N12 run on MgPbSn2Te4 [P2/m], Sb substituting for Pb, 1 in 4 (remark: doubtful: it includes the strain energy of another functional's geometry) finished: energy of substitution = 0.8 eV
r2SCAN run on tetragonal HgMgP4Si2 [I-4], Cd_Hg center, 1/5 substitution finished: energy of substitution = -0.7 eV
r2SCAN+SOC run on hexagonal AlGaSc [P-6m2], Ta_Sc center, 1/12 substitution (remark: doubtful) finished: energy of substitution = 1.8 eV
WC run on CaMnC2O6 [R-3], La substituting for Ca, 1 in 4 (remark: doubtful: it includes the strain energy of another functional's geometry) finished: energy of substitution = 1.5 eV
r2SCAN+SOC run on Sn2GeSi [I212121], Sb substituting for Sn (next to 2 Ge and 2 Sn), 1 in 16 (remark: doubtful: it includes the strain energy of another functional's geometry) finished: energy of substitution = 0.4 eV
N12 run on cubic AlAu2Zr3 [Fd-3m], Sc_Zr center, 1/12 substitution finished: energy of substitution = -0.3 eV
MACE-MPA-0 (machine-learned potential) run on cubic InPd3 [Pm-3m], Bi_In center, 1/8 substitution finished: energy of substitution = 0.3 eV
PBEsol run on Th3P4-type Hf3N4, Mg_Hf center, 1/24 substitution finished: energy of substitution = 4.4 eV
PBEsol run on Li6S2Se [C2/m], P substituting for S, 1 in 8 finished: energy of substitution = 3.5 eV
PBEsol run on Cd5Zn3S8 [P3m1], Ga substituting for Cd (site 2 of 5), 1 in 15 finished: energy of substitution = 0.7 eV
r2SCAN run on AsS6Sb3, Te_S center (site 4 of 6) in a sheet, 1/18 substitution (remark: doubtful: it relaxed to a cell whose proportions differ from the given one's by over 8%) finished: energy of substitution = 0.3 eV
HSE06 run on Pt2Cu5Ge [Pbam], Ag substituting for Pt, 1 in 8 finished: energy of substitution = 1.4 eV
PBEsol run on orthorhombic Al3Nb4 [Cmmm], Sn_Al center, 1/12 substitution finished: energy of substitution = 0.9 eV
MACE-MPA-0 (machine-learned potential) run on SnSi4C5 [P3m1], Sb substituting for Si (site 1 of 4), 1 in 16 finished: energy of substitution = 3.1 eV
r2SCAN run on monoclinic Be3Cd2Se7Zn2 [Cm], Te_Se center (site 2 of 7), 1/21 substitution finished: energy of substitution = 0.6 eV
LDA run on monoclinic C5SiTa4Zr2 [Pm], Nb_Ta center (6-fold site), 1/8 substitution (remark: doubtful: it includes the strain energy of another functional's geometry) finished: energy of substitution = 0.1 eV
PBEsol run on orthorhombic AsCuPdSbSr [Cmme], P_As center, 1/6 substitution (remark: doubtful) finished: energy of substitution = 0.0 eV
LDA run on hexagonal BaPdTe [P63/mmc], Y_Ba center, 1/8 substitution (remark: doubtful: it includes the strain energy of another functional's geometry) finished: energy of substitution = 1.5 eV
HSE06 run on monoclinic Ba6Ga2O [P21/c], Cs_Ba center (site 1 of 3), 1/24 substitution (remark: doubtful: it includes the strain energy of another functional's geometry) finished: energy of substitution = 0.9 eV
r2SCAN run on cubic F3Lu [Pm-3m], Cl_F center, 1/24 substitution finished: energy of substitution = 2.6 eV
rVV10 run on purple plague (AuAl2), substitutional Bi on the Al site, 1/32 substitution (remark: doubtful: it includes the strain energy of another functional's geometry) finished: energy of substitution = 1.5 eV
r2SCAN run on Ta2Cr [I4/mmm], Sb substituting for Cr, 1 in 9 finished: energy of substitution = 0.3 eV
r2SCAN run on triclinic Cd4Mg2Se5Te [P1], I_Se center (site 5 of 5), 1/20 substitution finished: energy of substitution = 1.2 eV
r2SCAN+SOC run on monoclinic Hf5N6Sc [C2/m], S_N center (site 1 of 2), 1/18 substitution (remark: doubtful: it includes the strain energy of another functional's geometry) finished: energy of substitution = 2.9 eV